## La2NiTi3O10 (I-4m2), biaxial ε∥ = +3%, (110) plane
DFT (PBEsol) results
density of states within about 0.4 eV of the Fermi level: 0.191 states/eV per atom
energy relative to the unstrained cell: 16.31 meV/atom
mean in-plane stress, positive in tension: 7.617 GPa

## MgCuTe2 (P3m1)
DFT (PBEsol) results
density of states within about 0.4 eV of the Fermi level: 0.536 states/eV per atom

## Fe2CoPtNi8 (Amm2)
DFT (PBEsol) results
density of states within about 0.4 eV of the Fermi level: 1.071 states/eV per atom
spin polarisation near the Fermi level: -51.07 %
largest spin moment on one atom: 2.779 μB

## TiNbO4 (P-421m)
DFT (PBEsol) results
remark: doubtful
density of states within about 0.4 eV of the Fermi level: 0.538 states/eV per atom

## β-pyrochlore CsW2O6, biaxial ε∥ = +1%, (001) plane
PW91 results
density of states within about 0.4 eV of the Fermi level: 0.505 states/eV per atom

## CoAg (P-6m2), NM calculation
revPBE results
remark: doubtful
density of states within about 0.4 eV of the Fermi level: 1.974 states/eV per atom

## TaNb3C4 (Pmm2), +1.2% biaxial strain in the (100) plane
optB88-vdW results
density of states within about 0.4 eV of the Fermi level: 0.233 states/eV per atom

## NaCdC12 (P6/mmm)
DFT (PBEsol) results
density of states within about 0.4 eV of the Fermi level: 0.155 states/eV per atom

## Ti2AlS4 (Fd-3m), at 9 GPa
DFT (PBEsol) results
density of states within about 0.4 eV of the Fermi level: 0.627 states/eV per atom

## Ir5Sn7 (I4mm), (001) plane strained biaxially by -4.5%, remaining dimensions unchanged
DFT (PBE) results
density of states within about 0.4 eV of the Fermi level: 0.298 states/eV per atom
energy relative to the unstrained cell: 102.8 meV/atom
mean in-plane stress, positive in tension: -20.27 GPa

## α-pentatantalum trisilicide (I4/mcm), biaxial ε∥ = -1%, (110) plane
r2SCAN meta-GGA results
density of states within about 0.4 eV of the Fermi level: 0.335 states/eV per atom
energy relative to the unstrained cell: 4.535 meV/atom
mean in-plane stress, positive in tension: -4.645 GPa

## CuGa2O4 (Fd-3m), on the lattice of MnGa2O4
revPBE results
remark: doubtful
density of states within about 0.4 eV of the Fermi level: 0.488 states/eV per atom

## TaVSi4 (P6222)
DFT-LDA results
density of states within about 0.4 eV of the Fermi level: 0.394 states/eV per atom
energy relative to the P2 order: 7.627 meV/atom

## Ta5P6 (P63/mcm)
DFT-LDA results
density of states within about 0.4 eV of the Fermi level: 0.425 states/eV per atom

## Pd2Ge (Pnma)
PW91 results
density of states within about 0.4 eV of the Fermi level: 0.230 states/eV per atom

## Cu8Sb3As (P4mm)
r2SCAN meta-GGA results
density of states within about 0.4 eV of the Fermi level: 0.284 states/eV per atom